Computed values

[r²SCAN + T-matrix] c-BN, Cr interstitial, charge state q = 0 (remark: not checked against measurements; rough, as an atom is too loosely held to be harmonic): lowest resonant phonon-scattering frequency, sharp or broad, from the scattering phase shifts = 2.0 THz
[HSE06] 4H-SiC (P6₃mc), pair made of a Be atom occupying a Si lattice site and a B atom occupying a C lattice site, 4H polytype, charge 0, spin 1/2, on the hexagonal site of Si and the quasi-cubic site of C, about Cs symmetry, nucleus: B with 3 Si at 1.93 to 1.96 Å, part of the defect and with the most spin (remark: this charge is never the stable one; probably depends on the cell's size; in a test radical the isotropic part was over 25% off the all-electron value): smallest-magnitude ¹¹B A-tensor principal component = -11.0 MHz, middle ¹¹B hyperfine tensor eigenvalue (ordered by magnitude) = -13.8 MHz, largest-magnitude principal value of the ¹¹B hyperfine tensor = 24.2 MHz, core contribution to A_iso(¹¹B) = -15.9 MHz
[r²SCAN] polar orthorhombic (Pca21) ZrO₂ with Sn on 6.25% of the cation sites, uniform cation-plane-crossing switching path through Pbcm (oxygen crosses), (001) film, ε_biax = 0%, one quasirandom Zr₃₀Sn₂O₆₄ cell (remark: not checked against measurements): switching barrier Eb = 146.9 meV per formula unit, energy difference between the reversed and initial states at fixed dopant positions = 0.2 meV per formula unit, half of the polarisation reversal 2P_s along the c-axis = 71.0 μC cm⁻²
[r²SCAN ΔSCF on r²SCAN+rVV10 geometries] clean (111) facet of bixbyite-structured In₂O₃, Hf atom (bonded to 4 Cl, and to O of the surface) of intact adsorbed HfCl4, coverage = 0.56/nm2 (remark: its lab check passed, but had no case like this; partly dissociated, with a bond stretched by over 18%; its calibration, in a metal, may not carry over; at best metastable, as a reacted form is lower; less sure for a transition metal in a compound): Hf 4f7/2 binding energy (referenced to the vacuum level of the adsorbate-free surface, calibrated to one measured line) = 21.99 eV
[PBEsol on HSE06 geometries] zircon-type HfSiO₄, pair made of a Ti atom occupying a Hf lattice site and an Al atom occupying a Si lattice site, charge +2, spin 3/2, about C1 symmetry, nucleus: Ti with 7 O at 1.93 to 2.30 Å, part of the defect, 4.64 Å from the atom with the most spin (remark: not checked against measurements; the sign means little, as η is near 1): CQ(⁴⁷Ti) = -36.5 MHz
[r²SCAN on HSE06 geometries] ordered Hf₀.₅Zr₀.₅O₂ (Pc), pair made of a W atom occupying a Hf lattice site and a C atom occupying an O lattice site, polar orthorhombic phase, Hf and Zr in alternate (001) planes, charge -1, spin 1/2, on the O site with 1 Hf and 2 Zr at a mean 2.11 Å, about C1 symmetry, nucleus: O with 1 W at 2.02 Å, 1 Zr at 2.15 Å and 1 Hf at 2.16 Å, 2.02 Å from the atom with the most spin (remark: in a test radical the isotropic part was over 25% off the all-electron value): ¹⁷O isotropic hyperfine coupling constant = -4.54 MHz, A_dip(¹⁷O) (A∥ = A_iso + 2A_dip) = -4.72 MHz
[LAK on r²SCAN geometries] amorphous form of Ga₂O₃, O atom (bonded to 3 Ga; 3.28 Å from the defect) at an O vacancy (charge +2; the missing O was bonded to 4 Ga; nearest metals Ga at 2.1 Å, Ga at 2.2 Å, Ga at 2.3 Å, Ga at 2.5 Å and Ga at 3.4 Å) (remark: such values missed their lab check; a learned potential made the glass; the sign means little, as η is near 1): ¹⁷O quadrupolar coupling constant C_Q = 5.05 MHz
[r²SCAN] an extra He atom in amorphous TiN, in one cell, at the highest saddle of the easiest endless path, with nearby atoms N 1.96, N 2.01, N 2.13, Ti 2.14, Ti 2.16, Ti 2.17 Å away (remark: a learned potential made the glass): imaginary local-mode frequency of He with the host fixed, lowest of three = 415 cm^-1, partial-Hessian vibrational frequency (only the He atom displaced, middle of three modes) = 619 cm^-1, vibration frequency of the stiffest of the three helium modes in a static host = 873 cm^-1
[harmonic transition-state theory on rev-vdW-DF2] the reaction Zr(cyclo[CCHCHCHCH])CpCl2* → ZrCpCl2* + cyclo[CCHCHCHCH]* on Al-terminated D023-ZrAl3(110) (remark: this method missed its lab check on barriers): log10(k1/s⁻¹), forward step, T = 200 °C = 8.8, log10(k1/s⁻¹), forward step, T = 300 °C = 9.5, log10(k1/s⁻¹), forward step, T = 400 °C = 10.0, log10 kb (s⁻¹ per site, unit coverages) at 300 °C = 8.4
[r²SCAN+rVV10] bare molybdenum (110) substrate, band of the bend of CH bonded to two C and two Mo (mixed with the bend of CH bonded to two C and Mo; C-C stretch of CH bonded to two C and two Mo; the 6th highest in wavenumber of 7 such; 2 modes per cell) at the reacting site after the step RuCp2 → Ru(C5H5)* + C5H5*, slab model with a cell area of 1.1 nm² (remark: such values missed their lab check in r2SCAN+rVV10; the product may have lower forms): intensity-weighted mean harmonic frequency = 871 cm^-1
[PBEsol] isolated Ag adatom on Ti(0001) under 1.5% biaxial compressive strain (remark: not checked against measurements; the program warned about an electronic state): lowest hopping diffusion barrier = 0.037 eV
[r²SCAN] amorphous InGaZnO_x (In/Ga/Zn molar ratio 5/1/6), O atom (bonded to 2 In and 2 Zn; 3.25 Å from the defect) at an O vacancy (charge +2; the missing O was bonded to 4 Zn; nearest metals Zn at 2.0 Å, Zn at 2.1 Å, Zn at 2.1 Å, Zn at 2.3 Å and Ga at 3.3 Å) (remark: not checked against measurements; a learned potential made the glass; without the cell's charged background, about 0.2 eV higher per unit of positive charge; with the core hole its sign may differ): initial-state oxygen 1s core-electron binding energy minus its mean value in the film without defects = 0.12 eV, defect-induced initial-state shift in the O 1s binding energy of the same atom = -0.04 eV
[HSE06 on r²SCAN geometries] amorphous In-Ga-Zn oxide (In:Ga:Zn = 2:3:1), In atom (bonded to 5 O; to 6 O without the defect; 2.97 Å from the defect) at an O vacancy holding one H (charge -1; as H on metal; the missing O was bonded to 1 In, 2 Ga and 1 Zn; nearest metals Ga at 1.6 Å, Ga at 1.8 Å, Zn at 2.5 Å, In at 2.8 Å and Ga at 3.3 Å) (remark: such values missed their lab check, which had only other elements; a learned potential made the glass; metals trap two of the electrons, and in HSE06 such forms are almost never as stable as charge +1): ¹¹⁵In NQCC (C_Q) = 194 MHz
[HSE06 (partly with r²SCAN force constants) + T-matrix and Boltzmann transport] InP, Pt interstitial, charge state q = 0 (remark: the same calculation in r2SCAN missed its lab check; from a small supercell, whose images affect the defect strongly; rough, as an atom is too loosely held to be harmonic): defect concentration for a 10% reduction in lattice thermal conductivity at 300 K = 4.6e+17 cm^-3, defect concentration for a 50% reduction in lattice thermal conductivity at 300 K = 9.4e+18 cm^-3
[r²SCAN+rVV10 on r²SCAN geometries] adsorbate-free MgO(100), one impact of a neutral 5 eV H atom, incident along the normal, on a line that passes 1.09 Å from O at the top and 1.11 Å from Mg at the top, slab at 0 K (remark: not checked against measurements; one trajectory, not a mean): long-term energy change, relaxed H-bearing slab and sputtered species at rest, relative to the intact slab plus the free H projectile = 0.42 eV
[r²SCAN] amorphous In-Ga oxide (In:Ga = 3:1), O atom (bonded to 1 In and 3 Ga; to 1 In and 2 Ga without the defect; 2.56 Å from the defect) at an O vacancy holding one H (charge -1; as H on metal; the missing O was bonded to 3 In and 1 Ga; nearest metals Ga at 1.7 Å, In at 1.9 Å, In at 2.4 Å, In at 2.5 Å and In at 3.6 Å) (remark: not checked against measurements; a learned potential made the glass; it may ionize in a larger cell; metals trap two of the electrons, and in HSE06 such forms are almost never as stable as charge +1; without the cell's charged background, about 0.2 eV higher per unit of positive charge; with the core hole its sign may differ): initial-state oxygen 1s core-electron binding energy minus its mean value in the film without defects = -0.32 eV, defect-induced initial-state shift in the O 1s binding energy of the same atom = -0.19 eV